gaseous AlMe2(dmp) (name: (3-dimethylaminopropyl)dimethylaluminium) was studied in r2SCAN-D4//ωB97X-D3(BJ) (remark: not checked against measurements), where its ionisation energy (vertical) equals 8.06 eV and its IP_ad equals 7.20 eV. rhombohedral B13C2 (structure optimized with r2SCAN) was studied in hybrid DFT (HSE06), where its a-axis ρ₀λ figure of merit in the constant-mean-free-path approximation equals 24.2 ×10⁻¹⁶ Ω m², its ρ₀λ product along c (constant mean free path approximation) equals 13.1 ×10⁻¹⁶ Ω m² and its product of bulk resistivity and electron mean free path ρ0λ (constant λ, conductivity averaged over directions) equals 18.8 ×10⁻¹⁶ Ω m². A Zn atom (bonded to 4 O; 2.33 Å from the defect) at interstitial H (charge -1; as a hydroxyl; nearest metals Zn at 2.3 Å, In at 2.4 Å, Zn at 2.4 Å, Zn at 2.5 Å and Zn at 2.8 Å) in InGaZnO4 (amorphous) was studied in LAK on r2SCAN geometries (remark: such values missed their lab check; a learned potential made the glass; it may ionize in a larger cell; metals trap two of the electrons, and in HSE06 such forms are almost never as stable as charge +1; includes a lasting rearrangement of the glass), where its QCC C_Q for Zn-67 equals 29.0 MHz. the (31-41) twin boundary in hcp Os was studied in DFT (r2SCAN) (remark: not checked against measurements), where its reversible work of separation into plain, relaxed crystal faces equals 5.79 J m-2 and its bulk work of separation W_sep for the same planes as the GB equals 8.30 J m-2. Sn(NMe2)4 adsorbed on bare C54-TiSi2(001) (molecular adsorbate, areal density 0.64 nm⁻²) was studied in r2SCAN+rVV10 (remark: partly dissociated, with a bond stretched by over 18%; the thin slab distorts; the surface is metastable, as it has a lower form; at best metastable, as a reacted form is lower in r2SCAN+rVV10), where its deformation energy of the surface equals 0.58 eV, its deformation energy of the adsorbate equals 2.91 eV, its adsorbate-surface interaction energy relative to the deformed fragments equals -7.03 eV and its nonlocal vdW term of the adsorption energy equals -1.04 eV. the gas-phase dissociative electron attachment e⁻ + ScCl3(NH3) → ScCl3⁻ + NH3 was studied in CCSD(T)//ωB97X-D3(BJ) (remark: not checked against measurements), where its 0 K thermochemical limit for the reaction equals -0.10 eV. the fourth transition state in the aqueous cleavage of the Si-Si bond of Si(OH)3-SiH2OH (a cluster model of silicon) by water (3 further explicit waters, in pure water, associative path; at this point: 3 H transfers) was studied in B3LYP-D4/C-PCM, where its distance between the central Si and the leaving Si equals 3.860 Å and its imaginary frequency magnitude equals 882 cm^-1. Within RPBE//rev-vdW-DF2, the reaction Mo(N(CH3)2)4* + H* → Mo(N(CH3)2)3* + HN(CH3)2* on Mo/N-terminated β-Mo2N(001) (remark: this method puts whole depositions too far uphill) is found to have a ΔE_rxn (species adsorbed separately) of -1.99 eV. A Hf atom (bonded to 7 O at 2.16 to 2.30 Å and 1 C at 2.25 Å; bonded to the added C; 3.1 Å into the monoclinic HfO2(010) from the electrode's outer plane) at C on O's site (2.2 Å into the monoclinic HfO2(010) from the electrode's outer plane) in a stack of monoclinic HfO2(010) between TiN(001) electrodes with 3.7 more O per nm² was studied in r2SCAN ΔSCF (remark: atoms' shifts narrowly missed their lab check; one small model of the interface; the oxide's binding energies are probably too high), where its Hf 4f XPS binding energy difference (solid vs. Fermi level minus gas-phase HfF4 vs. vacuum level) equals -8.60 eV. Within LDA on r2SCAN+rVV10 geometries, a T-phase (P42/nmc) HfO2 (110) film with 6 layers of metal ions and vacuum on both sides (2×1 slab supercell, both faces clean, symmetry constraints on, (hkl) in the 3.6 × 3.6 × 5.2 Å setting) (remark: not checked against measurements; keeps its phase only while its symmetry is held) is found to have an E_surf (mean of both faces) of 2.25 J m-2, a ΔE vs. bulk monoclinic (P21/c) of 724.5 meV per cation and an abs. face-to-face vacuum-level offset of 0.00 eV. An inhibitor layer of butylphosphonic acid (bound by BuPO3H2 + OH* → PC4H10O3* + H2O) on a-SiO2 with an OH site density of 4.1 sites/nm² (1.45 nm² of surface per supercell) was studied in r2SCAN+rVV10 (remark: this method missed its lab check on layers' densities and losses; one patch of a glass that a learned potential made; the reference surface relaxed to a lower form; the slab has a lower form), where its ΔE per molecule added, θ = 0 → 0.7 nm⁻² equals -1.00 eV, its ΔE per molecule added, θ = 0.7 → 1.4 nm⁻² equals -0.56 eV, its ΔE per molecule added, θ = 1.4 → 2.1 nm⁻² equals -0.51 eV, its ΔE per molecule added, θ = 2.1 → 2.8 nm⁻² equals -0.94 eV, its ΔE per molecule added, θ = 2.8 → 3.4 nm⁻² equals -0.65 eV and its ΔE per molecule added, θ = 3.4 → 4.1 nm⁻² equals 0.33 eV. Within DFT (LDA), wurtzite GaN with B on 25% of the cation sites (stress-free, one quasi-random Ga36B12N48 cell, uniform polarization reversal through the layered hexagonal structure) is found to have a Psp (half the switching charge along c) of 147.9 μC cm⁻². Hf(NMe2)4 adsorbed on diamond(100)-(2×1), with one H on each dimer atom (molecular adsorbate, areal density 0.99 nm⁻²) was studied in ωB97M-V//r2SCAN+rVV10 (remark: not checked against measurements), where its adsorbate binding energy Eb (more negative = stronger binding) equals -0.87 eV. Within r2SCAN+rVV10, a surface Pt atom (bonded to 9 Pt, and to Si of the adsorbate; 0.2 Å above the adsorbate-free surface's top heavy atom) beside reacted SiMe3Cl (split into C3H9Si (on Pt) and Cl (on Pt)) on clean Pt(111) (adsorbed at an areal density of 0.94/nm²) (remark: other products may be lower) is found to have a shortest Pt-Pt bond distance of 2.70 Å, a longest Pt–Pt bond length of 2.94 Å and a Pt–Si bond length to the adsorbate of 2.35 Å. The etch step *WOCl3 + *Cl → WOCl4(g) (the W is an adatom, and takes Cl from the terrace) on W(110) with a terrace Cl coverage of 3.5 nm⁻² (periodic surface cell, 1.13 nm² in area) was studied in r2SCAN+rVV10 (remark: not checked against measurements; the products lie above the transition state; the saddle covers only part of the step; the saddle may be that of another motion), where its forward activation energy, relative to the initial state (IS) equals 0.86 eV and its overall activation energy with desorption included, taken as the largest climb from any state to a later one equals 6.12 eV. A surface Ni atom (bonded to 5 Si, and to C and Al of the adsorbate; 0.2 Å above the adsorbate-free surface's top heavy atom) beside intact adsorbed AlMe3 on bare (010) surface of NiSi (space group Pnma, b < a and b < c) (adsorbed at an areal density of 0.89/nm²) was studied in RPBE ΔSCF on r2SCAN+rVV10 geometries (remark: its lab check passed, but had no case like this; the thin slab distorts; the surface is metastable, as it has a lower form; its calibration, in a metal, may not carry over; at best metastable, as a reacted form is lower), where its binding energy of the Ni 2p3/2 photoemission line (zero at the Fermi level, calibrated using one measured line) equals 852.97 eV. Within HSE06 on r2SCAN geometries, an O atom (bonded to 3 In and 1 Zn at 2.04 to 2.34 Å) in amorphous In-Ga-Zn oxide (In:Ga:Zn = 4:2:3) (defect-free, quenched sample 4) (remark: such values missed their lab check; a learned potential made the glass) is found to have a ¹⁷O quadrupolar coupling constant C_Q of -0.68 MHz. Within r2SCAN+rVV10, a C atom (in C2H6ClSi; bonded to 3 H and Si; one of 2 alike) of the adsorbed product of the step N-H* + SiMe3Cl → N-SiMe2Cl* + CH4 on β-Si3N4(0001) with 6.0 NH2 and 6.0 NH per nm² (coverage 0.67 per nm²) (remark: the product may have lower forms) is found to have a C–H bond length of 1.09 Å, a C–Si bond length of 1.86 Å and a z coordinate relative to the highest non-hydrogen atom of the slab without adsorbate of 2.4 Å. Within harmonic transition-state theory on RPBE//rev-vdW-DF2, the surface reaction RuCl2(CO)3* + Zn* ⟶ RuCl(CO)3* + ZnCl* on the Ru(0001) slab (remark: only an estimate, as no saddle converged) is found to have a log10 of the forward rate constant in site⁻¹ s⁻¹ at 200 °C and unit coverages of 8.2, a log10 of the forward rate constant in site⁻¹ s⁻¹ at 300 °C and unit coverages of 9.0, a log10 of the forward rate constant in site⁻¹ s⁻¹ at 400 °C and unit coverages of 9.5 and a log10 of the site-normalized backward rate constant in s⁻¹ at unit coverages, 300 °C of 4.9. Within ωB97M-V//ωB97X-D3(BJ), gaseous MoCp(CO)2 (name: dicarbonyl(cyclopentadienyl)molybdenum) is found to have a ground-state spin multiplicity (2S + 1) of 2. Within DFT (r2SCAN), an O atom (bonded to 3 In and 1 Zn; 3.09 Å from the defect) at interstitial H (charge -1; as H on metal; nearest metals Zn at 1.6 Å, In at 1.8 Å, In at 3.0 Å, Ga at 3.2 Å and In at 3.2 Å) in amorphous In-Ga-Zn-O (In:Ga:Zn = 4:1:1) (remark: not checked against measurements; a learned potential made the glass; usually not the lowest form at this charge; without the cell's charged background, about 0.2 eV higher per unit of positive charge; with the core hole its sign may differ) is found to have an initial-state ΔBE(O 1s) vs. the O mean in the defect-free film of -0.20 eV and a ΔEB(O 1s, initial state) with respect to the same site in the defect-free cell of -0.04 eV. Within rev-vdW-DF2//r2SCAN+rVV10, the reaction O-H* + Mo(PhEt)2 → O-Mo(PhEt)(PhEt·H)* (Mo(PhEt)2 = bis(ethylbenzene)molybdenum) at a full inhibitor layer of butylphosphonic acid (bound by BuPO3H2 + OH* → PC4H10O3* + H2O; 5.4 per nm²) on amorphous Al2O3 with 7.2 OH per nm² (1.11 nm² cell) (remark: not checked against measurements; a surface atom is drawn up, over an unknown barrier; from a constrained structure, not a true saddle; one patch of a glass that a learned potential made; the reference layer relaxed to a lower form; the slab has a lower form) is found to have a transition-state energy relative to the separated reactants of 15.89 eV and a ΔE‡ shift of the TS level by the inhibitor (inhibited − uninhibited, best site on each) of 15.43 eV. IrF6/Al(CH3)3 thermal ALD of IrAl (IrF6 dosed first) on Al/Ir-terminated IrAl(110) (doses: 10 Pa for 2 s then 100 Pa for 10 s, with 5 s purges) was studied in a mean-field microkinetic model on r2SCAN+rVV10//rev-vdW-DF2 (worse than guessing on published processes) (remark: this model missed its lab check; saturation is unsure, as dense layers rebuild the surface; no growth of IrAl, with solid AlF3 favoured; that may be false, as this functional puts deposition too far uphill), where its net Al deposition per ALD cycle at 300 °C equals 0.00 atoms/nm², its net Ir deposition per ALD cycle at 300 °C equals 0.00 atoms/nm², its net Al deposition per ALD cycle at 400 °C equals 0.00 atoms/nm² and its net Ir deposition per ALD cycle at 400 °C equals 0.00 atoms/nm². Within DFT (r2SCAN), oxygen-vacancy–fluorine complex near the interface of an amorphous HfO2 film on amorphous InGaZn4O7 (0.2 Å deep in a-HfO2, measured from interface 1) (remark: one site in one model; the defect moves or rebonds away from this site; a lower structure may be missing; not checked against measurements) is found to have a passivation reaction energy at the midgap Fermi level of amorphous InGaZn4O7, chemical potential set by F2 molecules (negative if exothermic) of -1.73 eV and a reaction energy for passivating the defect with HF and liberating 1/2 H2, Fermi level at the middle of the amorphous InGaZn4O7 band gap (exothermic negative) of 1.09 eV. CsCl-type MgLu (structure optimized with r2SCAN) was studied in LAK + Boltzmann transport with a constant mean free path (remark: the same calculation in r2SCAN missed its lab check; the mean Hall coefficient's sign depends on the scattering that is assumed), where its 295 K ordinary Hall coeff. (low field, − for electrons, + for holes) equals 0.008 ×10⁻¹⁰ m³/C. wurtzite AlN with 8.33% Lu on the cation sublattice ((0001)-oriented film at -1% biaxial strain, single Al44Lu4N48 special quasirandom structure) was studied in DFT (PBEsol) (remark: the same calculation in r2SCAN+rVV10 missed its lab check), where its square of the thickness-mode electromechanical coupling factor kt equals 7.4 %. one Cu adatom on free-standing graphene with a H-saturated four-atom hole (one C and its three neighbours removed), one H per each of 6 edge atoms was studied in HSE06+rVV10 on r2SCAN+rVV10 geometries (remark: not checked against measurements), where its ΔE‡ for passage through the sheet, relative to the landing site equals 1.00 eV. Within HSE06 (relaxed in HSE06), an interstitial O2 molecule in amorphous Ga-Zn oxide (Ga:Zn = 1:2) (at a site beside a void where it rests at charge 0 as a triplet O2 molecule, with O bonded to no metal, and O bonded to no metal, Fermi level at the conduction band minimum, against O2 gas) (remark: a learned potential made the glass; not checked against measurements, and a related check on crystals missed; without dispersion; one site in one model; includes a lasting rearrangement of the glass) is found to have an E_f (q = -1) of -0.44 eV and an E_f (q = -2) of -0.92 eV. Within PBEsol + Landauer transport, F at the Σ9 (114)[1-10] symmetric tilt grain boundary in bcc Mo (interstitial, 1.19 solute atoms per nm²) (remark: the same calculation in r2SCAN missed its lab check on pure metals' clean boundaries) is found to have an excess specific resistance relative to the clean boundary of 0.054 fΩ m², a RA of 0.895 fΩ m², a mean probability of electron backscattering at the interface of 53.2 % and a Landauer G/A of 0.5942 ×10¹⁵ S/m². gaseous GeCl3(OH) (name: trichloro(hydroxy)germane) was studied in B2GP-PLYP-D3(BJ)//ωB97X-D3(BJ) (remark: not checked against measurements), where its ionisation energy (vertical) equals 11.90 eV, its IP_ad equals 11.21 eV, its vertical electron affinity equals 0.22 eV, its adiabatic electron affinity (EA_a) equals 1.61 eV and its vertical detachment energy (VDE) of the anion equals 3.43 eV. an extra F atom in amorphous Ti37Al27C36 (mean over cells, without zero-point energy) was studied in RPBE on rescaled r2SCAN geometries (remark: not checked against measurements; a cell of the glass isn't fully settled; the glass itself settled at a site, which makes this unsure; a site's energy may be too low, if the glass itself settled; a most stable site has a host atom moved to another place, and a lower one may have been missed; for H in metallic glasses such barriers are mostly above the measured ones; a learned potential made the glass), where its diffusivity activation energy (Ea) equals 1.40 eV. Within optB86b-vdW on r2SCAN geometries, vacancy-mediated Mn diffusion in tantalum disilicide (TaSi2) in P6222, No. 180 (substitutional on the Ta site, paired with V_Ta) is found to have a magnetic moment of Mn in the lowest-energy state of 0.0 μB.